Simulation summary

compound  case  functional  remark  shortest Hf–O bond length [Å]  distance from Hf to its farthest bonded O neighbor [Å]  r(Hf_surf–O_ads) [Å]
hydroxylated m-HfO2(-111) with 2.3 terminal OH, 2.3 bridging OH and 2.3 H2O per nm²  surface Hf atom (bonded to 6 O, and to O of the adsorbate; 2.0 Å below the adsorbate-free surface's top heavy atom) beside intact adsorbed MoO2Cl2, surface concentration Γ = 0.76 nm⁻²  r2SCAN+rVV10  a bond of the surface opens  2.00  2.47  2.20